Calculated properties

According to r²SCAN+rVV10, Ba2AgAs3 [Fmmm] has a reflectance (450 nm) of 39 %, a reflectance (550 nm) of 43 %, a reflectance (633 nm) of 39 % and a reflectance (650 nm) of 38 %.
According to r2SCAN, hexagonal CeMgAg [No. 189] has a states at the Fermi level per eV per atom of its element (Ce 5d) of 1.32, a states at the Fermi level per eV per atom of its element (Ce 4f) of 0.44 and a states at the Fermi level per eV per atom of its element (Ag 4d) of 0.041.
At the r2SCAN level, hexagonal LaZrPd₄Al₂ [No. 187] shows a nearest neighbours (Pd–Al) of 2.59 Å, a nearest neighbours (Zr–Pd) of 2.80 Å and a nearest neighbours (La–Pd) of 3.08 Å.
According to r2SCAN, Sc5Rh2Pt [I4/mcm] has a formation energy of -0.88 eV per atom.
At the r²SCAN+rVV10 level, triclinic CuC₃H₆S₃I [No. 2] shows a mean Bader basin volume (Cu) of 14.6 Å³, a mean Bader basin volume (C) of 10.6 Å³, a mean Bader basin volume (H) of 6.3 Å³, a mean Bader basin volume (S) of 25.6 Å³ and a mean Bader basin volume (I) of 41.6 Å³.
At the r2SCAN level, tetragonal Cu₂MnGe [No. 123] shows a states at the Fermi level of 0.28 per eV per atom.
At the r2SCAN level, orthorhombic ScPd₂ [No. 62] shows a permittivity at 633 nm (ε1) of 3.2 and a permittivity at 633 nm (ε2) of 17.
At the r2SCAN level, orthorhombic EuAg₂ [No. 74] shows an elastic constant (C44) of 18.9 GPa, an elastic constant (C55) of 23.9 GPa and an elastic constant (C66) of 16.8 GPa.